Simulation summary

- paramontroseite VO2 (Pnma), +5.4% shear strain between [001] and [100]: HSE06 magnetic moment 0.33 μB/atom
- VSe2 (P42/mnm, #136): N12 magnetic moment 0.07 μB/atom